Q: What does PBEsol give for Li3Al2Bi2 in #12?
A: The lattice parameter a is 16.66 Å, the lattice parameter b is 4.527 Å, the lattice parameter c is 4.363 Å, the calculated density is 5.110 g/cm3, the mean NN distance is 2.810 Å and the conventional unit-cell parameter β is 103.3 deg.

Task: estimate the PET-OMat-S (machine-learned potential) result for Pb2SSe in P4/mmm (-1.2% biaxial strain in the (110) plane).
Answer: total energy per atom referenced to zero strain 3.551 meV/atom and average in-plane stress (tensile positive) -1.686 GPa

Q: What does r²SCAN+D3(BJ) give for MgSnSi2O7 in #5?
A: The V/N is 11.2 Å3/atom.

Task: estimate the PBEsol result for KLaCrO3 in #5.
Answer: lattice parameter a 5.267 Å, lattice parameter b 12.52 Å, lattice parameter c 3.540 Å, calculated density 5.339 g/cm3, mean NN distance 2.110 Å and conventional unit-cell parameter β 132.2 deg

Q: What does r²SCAN give for ordered Na0.5Li0.5O2 in #10 (remark: doubtful: the average over energy may be far from the value at the Fermi level itself, and can even change the other way)?
A: The electronic density of states near the Fermi level (within about 0.2 eV) is 0.857 states/eV per atom.

Q: What does PBE give for ordered Mg0.8Zn0.2Se in #12?
A: The V/N is 20.6 Å3/atom.

Q: What does MACE-MPA-0 (machine-learned potential) give for ordered InGa0.5Al0.5S3 in #146?
A: The incompressibility is 80 GPa.

Q: What does SevenNet-0 (machine-learned potential) give for magnesium hafnate in #12?
A: The VRH shear modulus G is 35.57 GPa, the Young's modulus E in the Hill approximation is 95.60 GPa, the Poisson's ratio (Voigt–Reuss–Hill average) is 0.344, the v_L (polycrystal) is 4.875 km/s, the transverse elastic wave velocity in the polycrystal is 2.378 km/s and the θ_D from elastic constants is 336.2 K.